Calculated properties

compound; system; functional; remark; result
a free-standing (001) film of 6 cation layers cut from monoclinic (P21/c) Hf0.5Zr0.5O2; Hf and Zr in alternate planes, 2×1 cell, bare, doped with 2 Sm for Hf and 1 O vacancy per 53 Å² cell, dopants in the middle layers; r²SCAN+rVV10; "not checked against measurements; the k-mesh can miss a band edge; 4f levels left out"; "vacuum level minus VBM at the face whose vacuum level was higher before doping 7.25 eV; ionisation energy at the face with the lower vacuum level before doping 7.36 eV; EA on the side with the higher vacuum level before dopant incorporation 3.96 eV; electron affinity at the face with the lower vacuum level before doping 4.07 eV; calculated band gap Eg (counting any surface states) 3.29 eV"
a free-standing (101) film of 8 cation layers cut from polar orthorhombic (Pca21) Hf0.5Zr0.5O2; polar axis c, Hf and Zr in alternate planes, with 3 HCl taken up on each face per 37 Å² cell; one-shot HSE06 on r²SCAN+rVV10 orbitals and geometries; "not checked against measurements; it may have no barrier to the lower form; sensitive to the arrangement of H; only metastable; the k-mesh can miss a band edge"; "ionization energy I at the face with positive polarization charge 7.71 eV; IP on the negative side of the polarization 8.20 eV; electron affinity of the positive polar surface 3.84 eV; Eea (negatively polarised face) 4.33 eV; calculated band gap Eg (counting any surface states) 3.87 eV"
antipolar Pbca ZrO₂ (201) slab in vacuum (8 cation layers); Miller indices referred to a 10.1 × 5.3 × 5.1 Å cell, 6 H₂O adsorbed per 75 Å² surface cell on each side; r²SCAN+rVV10; "the same calculation in HSE06 missed its lab check; some molecules are loosely bound and turn easily; sensitive to the arrangement of H; the k-mesh can miss a band edge"; ionisation energy from the bulk band edge (mean of both faces) 7.12 eV